{"compound": "ordered Cd0.2Zn0.8S0.8Se0.2", "space_group": "No. 8", "system": "neutral sulfur-site vacancy (site 1 of 4), 30-atom supercell", "method": "DFT-PBE", "mean outward shift of the defect site's first shell of neighbours [Å]": -0.203, "largest shift of a host atom [Å]": 0.625}
{"compound": "Sc9B3In2Sn", "space_group": "P-3m1", "method": "PW91", "remark": "doubtful", "density of states within about 0.4 eV of the Fermi level [states/eV per atom]": 0.644}
{"compound": "Na3As-type Li3P", "system": "(10-10) face, d_slab = 14.6 Å", "method": "hybrid DFT (HSE06)", "electron affinity [eV]": 3.32}
{"compound": "NbMoS4", "space_group": "No. 8", "method": "PBE+D3(BJ)", "volume [Å³ per atom]": 17.6}